Computed values

formula	symmetry	theory	net magnetization [μB per atom]
tetragonal Al1 Ni12 Sn3	P4/mmm	r²SCAN	0.08
TiHg	P4/mmm	r²SCAN	0.00
tetragonal Al1 La5 Zn2	I4/mcm	r²SCAN	0.04
Fe4Ti2O9	Cc	r²SCAN+U	0.00
MgRhGa	I4mm	r²SCAN	0.08
triclinic C22H36MnN6O12	P-1	r²SCAN+rVV10	0.06
trigonal Mo1 Np1 O6 Tl1	P-31c	r²SCAN	0.22
tetragonal Co1 Ga2 Pd1	P4/mmm	r²SCAN	0.25
orthorhombic Nb1 Ni5 Pt2	Pbam	r²SCAN	0.25
monoclinic Au8 Mg2 Mn1	C2/m	r²SCAN	0.41
triclinic PuC10O2N2H10Cl4	P-1	r²SCAN+rVV10	0.07
NaSr2OsO6	P-1	r²SCAN	0.10
rhombohedral Fe7 Mn6	R-3m	r²SCAN	0.00
thortveitite-type manganese(II) pyrophosphate	-	r²SCAN+U	0.00
Ni2Pd2Cu	Cmmm	r²SCAN	0.39
orthorhombic cobalt monogermanide	Pnma	r²SCAN	0.00